Compound & Symmetry & Theory & Energy above the lowest-energy combination of other phases [meV atom⁻¹] & Electronic DOS g(E$_{F}$) [per eV per atom] \\
\hline
Ir4ZnAl3 & Im-3m & r2SCAN & 14 & 0.14 \\